Formula	Space group	System	Functional	Result
FrBrCl	C2/m	at 2 GPa	r2SCAN	volume 38 Å³/atom
cubic Al-Pd-Ni-In compound AlPdNiIn	F-43m	-	BLYP	density of states within about 0.2 eV of the Fermi level 0.403 states/eV per atom; mean Fermi velocity 8.593 10⁵ m/s